Calculated properties

ordered Zn$_{2}$Ga$_{2.5}$Al$_{0.5}$ (space group P-1, no. 2) | DFT-r2SCAN | C$_{45}$ -10.1 GPa | C$_{46}$ 8.3 GPa | C$_{56}$ -7.2 GPa
AgAlSiTe$_{4}$ (space group I-4, no. 82) | r²SCAN+rVV10 | C$_{11}$ 50.8 GPa | C$_{12}$ 22.7 GPa | C$_{13}$ 29.6 GPa | C$_{33}$ 51.8 GPa | C$_{44}$ 27.2 GPa | C$_{66}$ 25.8 GPa
AgCu$_{3}$La$_{4}$ (space group Pmm2, no. 25) | DFT-r2SCAN | C$_{11}$ 60.1 GPa | C$_{12}$ 39.2 GPa | C$_{13}$ 46.4 GPa | C$_{22}$ 75.1 GPa | C$_{23}$ 38.6 GPa | C$_{33}$ 56.8 GPa
Ga$_{3}$Mg$_{3}$PtSi$_{2}$ (space group P-62m, no. 189) | DFT-r2SCAN | C$_{11}$ 152 GPa | C$_{12}$ 58.8 GPa | C$_{13}$ 61.0 GPa | C$_{33}$ 147 GPa | C$_{44}$ 43.5 GPa
Ba$_{8}$Fe$_{8}$O$_{21}$ (space group P1, no. 1) | r²SCAN+U | C$_{11}$ 188 GPa | C$_{12}$ 64.3 GPa | C$_{13}$ 50.5 GPa | C$_{22}$ 193 GPa | C$_{23}$ 57.1 GPa | C$_{33}$ 196 GPa
Ba$_{5}$N$_{6}$Si$_{2}$ (space group P2$_{1}$2$_{1}$2$_{1}$, no. 19) | DFT-r2SCAN | C$_{11}$ 115 GPa | C$_{12}$ 45.8 GPa | C$_{13}$ 54.4 GPa | C$_{22}$ 87.7 GPa | C$_{23}$ 49.3 GPa | C$_{33}$ 122 GPa
KMgP (space group P4/nmm, no. 129) | DFT-r2SCAN | C$_{11}$ 81.7 GPa | C$_{12}$ 8.8 GPa | C$_{13}$ 18.8 GPa | C$_{33}$ 48.7 GPa | C$_{44}$ 15.0 GPa | C$_{66}$ 33.8 GPa
Ga$_{2}$Mg$_{3}$PtY$_{3}$ (space group P-62m, no. 189) | DFT-r2SCAN | C$_{11}$ 120 GPa | C$_{12}$ 38.0 GPa | C$_{13}$ 54.8 GPa | C$_{33}$ 110 GPa | C$_{44}$ 61.3 GPa
Au$_{3}$La$_{2}$Sr (space group Cmmm, no. 65) | DFT-r2SCAN | C$_{11}$ 88.7 GPa | C$_{12}$ 53.5 GPa | C$_{13}$ 48.5 GPa | C$_{22}$ 84.3 GPa | C$_{23}$ 41.1 GPa | C$_{33}$ 88.9 GPa
In$_{2}$OSc$_{6}$ (space group Fm-3m, no. 225) | DFT-r2SCAN | C$_{11}$ 120 GPa | C$_{12}$ 63.0 GPa | C$_{44}$ 57.1 GPa
LaP$_{2}$Rh (space group R-3m, no. 166) | DFT-r2SCAN | C$_{11}$ 249 GPa | C$_{12}$ 85.8 GPa | C$_{13}$ 81.0 GPa | C$_{33}$ 173 GPa | C$_{44}$ 78.8 GPa | C$_{14}$ 40.6 GPa
NbRh$_{5}$ (space group Cmmm, no. 65) | DFT-r2SCAN | C$_{11}$ 411 GPa | C$_{12}$ 206 GPa | C$_{13}$ 200 GPa | C$_{22}$ 412 GPa | C$_{23}$ 190 GPa | C$_{33}$ 413 GPa
ordered Sr$_{0.2}$Ca$_{0.8}$Pd (space group P4/mmm, no. 123) | DFT-r2SCAN | C$_{11}$ 86.1 GPa | C$_{12}$ 41.5 GPa | C$_{13}$ 46.7 GPa | C$_{33}$ 83.2 GPa | C$_{44}$ 24.4 GPa | C$_{66}$ 26.2 GPa
B$_{2}$La$_{3}$N$_{5}$ (space group P2$_{1}$/c, no. 14) | DFT-r2SCAN | C$_{11}$ 260 GPa | C$_{12}$ 79.9 GPa | C$_{13}$ 82.8 GPa | C$_{22}$ 217 GPa | C$_{23}$ 77.4 GPa | C$_{33}$ 222 GPa
C$_{7}$H$_{2}$Ag$_{2}$O$_{6}$ (space group C2/c, no. 15) | r²SCAN+rVV10 | C$_{46}$ -21.9 GPa
AlCuSTe (space group I2$_{1}$2$_{1}$2$_{1}$, no. 24) | DFT-r2SCAN | C$_{44}$ 41.8 GPa | C$_{55}$ 40.1 GPa | C$_{66}$ 43.4 GPa